First-principles data

- Ir1 Lu2 Rh1 (space group Fm-3m, no. 225): LDA formation energy -1.0 eV per atom
- Nb2 Si1 V3 (space group P63/mmc, no. 194): r²SCAN formation energy -0.4 eV per atom
- calcite lutetium orthoborate: PBE0 formation energy -3.2 eV per atom
- K1 Mo3 Te3 (space group P63/m, no. 176): r²SCAN+rVV10 formation energy -0.6 eV per atom
- K8 Mo7 O24 Ta1 (space group Pm-3m, no. 221): r²SCAN formation energy -2.3 eV per atom
- B1 Ga1 Mo2 (space group P63/mmc, no. 194): GGA-PBEsol formation energy -0.3 eV per atom
- Ga2 S1 Si1 (space group R3m, no. 160): r²SCAN formation energy -0.2 eV per atom
- palladous bromide (space group Pnnm, no. 58): r²SCAN formation energy -0.4 eV per atom; vs experiment: formation enthalpy = -104 kJ/mol, or -0.359 eV/atom (PdCl2 type)
- Al1 Nd3 S6 (space group Cmc21, no. 36): HSEsol formation energy -2.1 eV per atom
- Ni1 O6 Pr1 Sb1 (space group P312, no. 149): r²SCAN formation energy -2.0 eV per atom
- Na2 Pd1 S2 (space group Cmc21, no. 36): GGA-PBEsol formation energy -0.9 eV per atom
- Hf2 N1 Y1 (space group P63/mmc, no. 194): r²SCAN formation energy -0.8 eV per atom
- Ge1 N2 Zr3 (space group P63/mmc, no. 194): r²SCAN formation energy -1.5 eV per atom
- Nb4C3S (space group P63/mmc): r²SCAN formation energy -0.8 eV per atom
- Cr3 Ni2 O12 Rb2 (space group P213, no. 198): r²SCAN+U formation energy -1.8 eV per atom
- hexagonal dilithium peroxide (space group P63/mmc, no. 194): PBE0 formation energy -1.4 eV per atom; vs experiment: formation enthalpy = -634.3 kJ/mol (298.15 K)